Computed values

We ran r²SCAN + spin-orbit coupling on conduction electrons in monoclinic Na3In(PO4)2 [C2/m, No. 12] and found that its Seebeck coefficient at 300 K (doping 1e+18 per cm³) is -412 μV/K, its Seebeck coefficient at 300 K (doping 1e+19 per cm³) is -221 μV/K and its Seebeck coefficient at 300 K (doping 1e+20 per cm³) is -73 μV/K. We ran r²SCAN+rVV10 on monoclinic SiTeS [P21/c, No. 14] and found that its highest mode slope is 1.7 cm-1/GPa, its highest mode Gruneisen parameter is 0.04, its least Gruneisen parameter of modes from 50 cm-1 is -0.1 and its bulk modulus is 14 GPa. We ran r²SCAN on monoclinic Ca2LaSbO6 [Pc, No. 7] and found that its nearest neighbours (Sb–O) is 1.98 Å, its nearest neighbours (Ca–O) is 2.26 Å and its nearest neighbours (La–O) is 2.39 Å. We ran r²SCAN on tetragonal Zr2Pd2GaSb [I-42d, No. 122] (at T = 600 K) and found that its lattice thermal conductivity within one 100 nm grain (a) is 4.0 W/(m K), its lattice thermal conductivity within one 100 nm grain (b) is 4.0 W/(m K) and its lattice thermal conductivity within one 100 nm grain (c) is 3.8 W/(m K).